DFT results

Ba₂PSbO₆ (space group No. 225) was studied in MACE-MPA-0 (machine-learned potential), where its formation energy equals -2.18 eV per atom.
alpha-quartz GeO2 (space group P3221) was studied in revPBE+D3, where its formation energy equals -1.41 eV per atom. Experimentally, GeO2 (P3221) has a formation enthalpy of -557.82 kJ/mol (hexagonal, 298 K).
Within DFT (PBE), Nd₂Fe₃Si₂ (space group No. 14) is found to have a formation energy of -0.34 eV per atom.
Within PET-MAD-S 1.6 (machine-learned potential), NaCuBr₂ (space group No. 123) is found to have a formation energy of -1.03 eV per atom.
ZrSi₅C₆ (space group No. 156) was studied in SCAN (remark: doubtful: it includes the strain energy of another functional's geometry), where its formation energy equals -0.21 eV per atom.
In3Ga3N4As2 (space group Cm) was studied in DFT (PBEsol), where its formation energy equals -0.03 eV per atom.
Within DFT (LDA), LaGeAs (space group No. 119) is found to have a formation energy of -0.82 eV per atom.
In₄N₃P (space group No. 25) was studied in DFT (r2SCAN), where its formation energy equals -0.08 eV per atom.
Within PET-OMAD-S (machine-learned potential), ordered In₀.₅Ga₁.₅BN₃ (space group No. 156) is found to have a formation energy of -0.32 eV per atom.
Within DFT (PBE), Al₆N₅As (space group No. 8) is found to have a formation energy of -1.14 eV per atom.
Within vdW-DF-cx, TaMoAs₂Cl₂ (space group No. 8) (remark: doubtful: it includes the strain energy of another functional's geometry) is found to have a formation energy of -0.47 eV per atom.
HoRh₃Ni₃Si₄ (space group No. 187) was studied in DFT (PBE), where its formation energy equals -0.86 eV per atom.
Within rev-vdW-DF2, chromium sulfide bromide (space group No. 59) is found to have a formation energy of -0.90 eV per atom.
ordered Sc₂Se₁.₅Te₁.₅ (space group No. 12) was studied in PET-OMAD-S (machine-learned potential) (remark: doubtful: it includes the strain energy of another functional's geometry), where its formation energy equals -1.41 eV per atom.
Within MACE-MPA-0 (machine-learned potential), GeBi₂Sb₂S₇ (space group No. 164) (remark: doubtful: it includes the strain energy of another functional's geometry) is found to have a formation energy of -0.26 eV per atom.
barium cuprate (space group No. 51) was studied in r²SCAN+rVV10 (remark: doubtful: it includes the strain energy of another functional's geometry), where its formation energy equals -1.86 eV per atom.